Calculated properties

Li2ZrO3 (space group C2/m) was studied in AMSET (on r²SCAN's bands), where its μ_n (photodiode) equals 23.1 cm² V⁻¹ s⁻¹ and its hole drift mobility in the photodiode equals 7.5 cm² V⁻¹ s⁻¹.